DFT results

Crystal & Symmetry & System & Functional & Remark & Result & experiment \\
\hline
Mn3Fe2Si3 & P63/mcm & (0001) surface, ending in Mn3Si3 over 2 Fe and, on the other side, ending in 2 Fe over Mn3Si3 & r2SCAN & - & mean surface excess energy per unit area 1.92 J m-2; azimuthally averaged mean surface stress (tensile > 0) 0.8 N/m & - \\
LaNiCuAl & R3m & (0001) surface, ending in La over Cu and, on the other side, ending in Ni over Al & r2SCAN & - & mean surface excess energy per unit area 1.08 J m-2; azimuthally averaged mean surface stress (tensile > 0) -0.3 N/m & - \\
ScRuPdGa(111) surface & F$\bar{4}$3m & Pd termination above Ga and, on the other side, Sc termination above Ru & r2SCAN & - & mean surface excess energy per unit area 1.93 J m-2; azimuthally averaged mean surface stress (tensile > 0) 2.8 N/m & - \\
Y$_{6}$AuS$_{5}$(001) surface & C2/m & 3 Y termination above 3 S and, on the other side, AuS$_{2}$ termination above 3 Y & r2SCAN & - & mean surface excess energy per unit area 1.39 J m-2; azimuthally averaged mean surface stress (tensile > 0) 1.0 N/m & - \\
Zr$_{3}$AsN(001) surface & Cmcm & Zr termination above N and, on the other side, ZrAs termination above Zr & r2SCAN & - & mean surface excess energy per unit area 1.99 J m-2; azimuthally averaged mean surface stress (tensile > 0) 2.3 N/m & - \\
NbMnGe(0001) surface & P$\bar{6}$2m & Nb$_{3}$Ge termination above Mn$_{3}$Ge$_{2}$ and, on the other side, Mn$_{3}$Ge$_{2}$ termination above Nb$_{3}$Ge & r2SCAN & - & mean surface excess energy per unit area 2.21 J m-2; azimuthally averaged mean surface stress (tensile > 0) 1.4 N/m & - \\
Sc$_{3}$MgO(110) surface & Pm$\bar{3}$m & 2 Sc termination above ScMgO and, on the other side, ScMgO termination above 2 Sc & r2SCAN & - & mean surface excess energy per unit area 1.55 J m-2; azimuthally averaged mean surface stress (tensile > 0) 1.0 N/m & - \\
Zr$_{6}$Rh$_{7}$Al$_{16}$(110) surface & Fm$\bar{3}$m & half a layer of Al termination above 2 Zr and, on the other side, half a layer of Al termination above Zr$_{2}$Rh$_{3}$Al$_{8}$ & r2SCAN & - & mean surface excess energy per unit area 1.97 J m-2; azimuthally averaged mean surface stress (tensile > 0) 2.1 N/m & - \\
ZnGaAlO$_{4}$(001) surface & Imma & half a layer of Zn termination above 2 O and, on the other side, half a layer of Zn termination above Al$_{2}$O$_{4}$ & r2SCAN & - & mean surface excess energy per unit area 1.53 J m-2; occupied surface-state energy referenced to the valence band top 0.51 eV; surface LUMO depth below the bulk conduction band minimum 0.32 eV; azimuthally averaged mean surface stress (tensile > 0) 0.8 N/m & - \\
Sc2AlSi2 & P4/mbm & (100) surface, ending in Al over Si and, on the other side, ending in Si over Sc & r2SCAN & - & mean surface excess energy per unit area 1.40 J m-2; azimuthally averaged mean surface stress (tensile > 0) 1.0 N/m & - \\
B-type yttrium oxide(100) surface & - & O termination above Y and, on the other side, YO termination above O & r2SCAN & - & mean surface excess energy per unit area 1.32 J m-2; occupied surface-state energy referenced to the valence band top 0.21 eV; surface LUMO depth below the bulk conduction band minimum 0.88 eV; azimuthally averaged mean surface stress (tensile > 0) 0.9 N/m & Y2O3 (monoclinic, C2/m): mean surface energy = 2.78 J/m² (surface enthalpy) \\
La2Te & I4/mmm & (103) surface, ending in La over Te and, on the other side, ending in Te over La & r²SCAN+rVV10 & - & mean surface excess energy per unit area 0.99 J m-2; azimuthally averaged mean surface stress (tensile > 0) 1.3 N/m & - \\
La$_{3}$Ti$_{2}$O$_{7}$(101) surface & I4/mmm & La termination above O, La and O and, on the other side, O termination above La, O and TiO & r2SCAN & - & mean surface excess energy per unit area 1.06 J m-2; azimuthally averaged mean surface stress (tensile > 0) 0.6 N/m & - \\
HoV$_{6}$Sn$_{6}$(0001) surface & P6/mmm & 2 Sn termination above Sn and, on the other side, Sn termination above 3 V & r2SCAN & - & mean surface excess energy per unit area 1.39 J m-2; azimuthally averaged mean surface stress (tensile > 0) 3.3 N/m & - \\
GdPdZn & P-62m & (10-10) surface, ending in half a plane of Zn over Pd and, on the other side, ending in half a plane of Zn over GdPdZn & r2SCAN & - & mean surface excess energy per unit area 1.25 J m-2; azimuthally averaged mean surface stress (tensile > 0) 0.5 N/m & - \\
BaSr$_{3}$Ti$_{4}$O$_{12}$(101) surface & P4/mmm & O (out of TiO$_{2}$) termination above Sr (out of SrO), O (out of TiO$_{2}$), Sr (out of SrO), TiO$_{2}$ and SrO and, on the other side, O (out of SrO) termination above TiO (out of TiO$_{2}$), O (out of SrO), TiO (out of TiO$_{2}$) and BaO & r2SCAN & - & mean surface excess energy per unit area 1.31 J m-2; occupied surface-state energy referenced to the valence band top 0.97 eV; azimuthally averaged mean surface stress (tensile > 0) 0.9 N/m & - \\
Sn$_{5}$Se$_{7}$(100) surface & C2/m & Sn termination above Se, Se, Sn (out of SnSe) and Se and, on the other side, Se (out of SnSe) termination above Sn and Se & r²SCAN+rVV10 & - & mean surface excess energy per unit area 0.37 J m-2; azimuthally averaged mean surface stress (tensile > 0) 0.8 N/m & - \\
La$_{2}$Rh$_{2}$In(110) surface & P4/mbm & La termination above 2 In and, on the other side, Rh termination above La$_{2}$Rh$_{2}$ & r2SCAN & - & mean surface excess energy per unit area 1.04 J m-2; azimuthally averaged mean surface stress (tensile > 0) 0.6 N/m & - \\
D03 Fe$_{3}$Ga(111) surface & - & half a layer of Fe termination above Ga and, on the other side, half a layer of Fe termination above Fe and Fe & r2SCAN & - & mean surface excess energy per unit area 2.13 J m-2; azimuthally averaged mean surface stress (tensile > 0) 1.7 N/m & - \\
TaNb2Mo3 & P4/mmm & (001) surface, ending in half a plane of Nb over Mo and Ta and, on the other side, ending in half a plane of Nb over Mo and Nb & r2SCAN & - & mean surface excess energy per unit area 3.39 J m-2; azimuthally averaged mean surface stress (tensile > 0) 2.2 N/m & - \\
Mn$_{2}$CoIn(001) surface & Imm2 & In termination above Mn and, on the other side, Mn termination above Co & r2SCAN & - & mean surface excess energy per unit area 1.51 J m-2; azimuthally averaged mean surface stress (tensile > 0) 1.3 N/m & - \\
DyOs$_{2}$(0001) surface & P6$_{3}$/mmc & Os termination above Dy and, on the other side, Dy termination above 3 Os & r2SCAN & - & mean surface excess energy per unit area 2.27 J m-2; azimuthally averaged mean surface stress (tensile > 0) 0.8 N/m & - \\
SrCu3Ru4O12 & Im-3 & (110) surface, ending in half a plane of O over 2 O and O and, on the other side, ending in half a plane of O over Cu2Ru2O2 & r2SCAN & - & mean surface excess energy per unit area 1.60 J m-2; azimuthally averaged mean surface stress (tensile > 0) 1.2 N/m & - \\
HfTiN$_{2}$(001) surface & P4/mmm & TiN termination above HfN and, on the other side, HfN termination above TiN & r2SCAN & - & mean surface excess energy per unit area 1.63 J m-2; azimuthally averaged mean surface stress (tensile > 0) 4.2 N/m & - \\
Ba$_{3}$Au$_{2}$In$_{4}$(001) surface & C2/m & In termination above Ba and, on the other side, Au termination above In & r2SCAN & - & mean surface excess energy per unit area 0.47 J m-2; azimuthally averaged mean surface stress (tensile > 0) -0.2 N/m & - \\
Sr2CaAg2 & P4/mbm & (100) surface, ending in Ca over Ag and, on the other side, ending in Ag over Sr & r2SCAN & - & mean surface excess energy per unit area 0.57 J m-2; azimuthally averaged mean surface stress (tensile > 0) 0.4 N/m & - \\
Ba$_{4}$Si$_{2}$Te$_{5}$Se$_{3}$(011) surface & P1 & Ba termination above Te & r²SCAN+rVV10 & - & mean surface excess energy per unit area 0.31 J m-2; azimuthally averaged mean surface stress (tensile > 0) 0.1 N/m & - \\
Fe$_{3}$Ir(110) surface & P4/mmm & half a layer of Fe termination above FeIr & r2SCAN & - & mean surface excess energy per unit area 2.84 J m-2; azimuthally averaged mean surface stress (tensile > 0) 2.5 N/m & - \\
CuMn$_{3}$(PO$_{4}$)$_{4}$(001) surface & Pm & O termination above P, O, 2 O and Cu and, on the other side, O termination above P, O, 2 O and Mn & r2SCAN & The work function lies outside the usual range, so it may be wrong & mean surface excess energy per unit area 1.13 J m-2; azimuthally averaged mean surface stress (tensile > 0) 1.6 N/m & - \\
Ag$_{2}$CuAsS$_{4}$(101) surface & I$\bar{4}$ & half a layer of Ag termination above S and Cu and, on the other side, half a layer of Ag termination above S & r2SCAN & - & mean surface excess energy per unit area 0.30 J m-2; azimuthally averaged mean surface stress (tensile > 0) -0.4 N/m & - \\
NbO$_{2}$F (niobium dioxyfluoride) & Cc & (110) surface plane, half a layer of O termination above F and Nb and, on the other side, F termination above half a layer of O and Nb & r2SCAN & - & mean surface excess energy per unit area 0.84 J m-2; azimuthally averaged mean surface stress (tensile > 0) -0.7 N/m & - \\
Sc$_{4}$CSb$_{2}$(101) surface & I4/mmm & half a layer of Sb termination above Sc & r2SCAN & - & mean surface excess energy per unit area 1.19 J m-2; azimuthally averaged mean surface stress (tensile > 0) 1.1 N/m & - \\